Calculated properties

According to a mean-field microkinetic model on r2SCAN+rVV10//rev-vdW-DF2 (worse than guessing on published processes), thermal ALD of Cu on Cu(111) from Cu(P(CH3)3)Cp, then O3, then H2 (doses: 10 Pa for 2 s then 100 Pa for 10 s then 100 Pa for 10 s, with 5 s purges) (remark: this model missed its lab check; the precursor already loosens a ligand as it lands; the model has no sink for the precursor's carbon, so any that stays limits growth; no sign that the precursor is stable; saturation is unsure, as dense layers rebuild the surface) has a highest temperature of the ALD window (scanned from 50 to 400 °C) of 400 °C.